{"formula": "Ru(0001), with a quarter layer of O in hcp hollows (2×2)", "case": "surface Ru atom (bonded to 9 Ru, and to N of the adsorbate; 1.1 Å below the adsorbate-free surface's top heavy atom) beside intact adsorbed SiH3(NMe2), coverage 0.99 per nm²", "xc": "r²SCAN on r²SCAN+rVV10 geometries", "remark": "at best metastable, as a reacted form is lower", "ground-state partial charge on Ru from Bader analysis [e]": 0.11, "QTAIM charge of Ru in the presence of the core hole, including the hole's charge [e]": -0.18}
{"formula": "elementary step Al(CH₃)ClI* + * → Al(CH₃)I* + Cl* on Al₃Ta(110) with Al termination", "xc": "rev-vdW-DF2", "remark": "this method puts whole depositions too far uphill", "ΔEr (each adsorbed species calculated separately) [eV]": 0.43}
{"formula": "a-Al₂O₃ (7.2 OH/nm²)", "case": "(2,4-dimethylpentadienyl)(ethylcyclopentadienyl)ruthenium adsorbed, 1.11 nm² supercell", "xc": "transition-state theory on HSE06-D3(BJ)//r²SCAN+rVV10", "remark": "not checked against measurements; one patch of a glass that a learned potential made; the slab has a lower form", "Arrhenius desorption activation energy of the intact molecule at 250 °C [eV]": 1.25, "log10 k_des (k_des in s⁻¹) for desorption of the intact molecule at 150 °C": 3.4, "log10 k_des (k_des in s⁻¹) for desorption of the intact molecule at 250 °C": 6.2, "log10 k_des (k_des in s⁻¹) for desorption of the intact molecule at 350 °C": 8.1, "log10 k_des (k_des in s⁻¹) for desorption of the intact molecule at 450 °C": 9.5}
{"formula": "amorphous phase of In-Ga-Zn-O with 2:1:1 cation stoichiometry", "case": "O atom (neighbours Zn at 1.95 Å (which has 4 O), In at 2.27 Å (4 O), In at 2.30 Å (6 O), In at 2.35 Å (6 O); 3.31 Å from the defect) at an O vacancy (charge +1; the missing O was bonded to 2 In and 1 Ga; nearest metals In at 2.0 Å, In at 2.1 Å, Ga at 2.8 Å, Zn at 3.7 Å and Ga at 3.8 Å)", "xc": "LAK on r²SCAN geometries", "remark": "not checked against measurements; a learned potential made the glass; this form is never the stable one in HSE06", "one-third of the trace of the ¹⁷O hyperfine tensor [MHz]": -41.8, "smallest-magnitude ¹⁷O A-tensor principal component [MHz]": -31.5, "intermediate-magnitude principal value of the ¹⁷O hyperfine tensor [MHz]": -31.8, "principal value of A(¹⁷O) with the largest magnitude [MHz]": -62.0}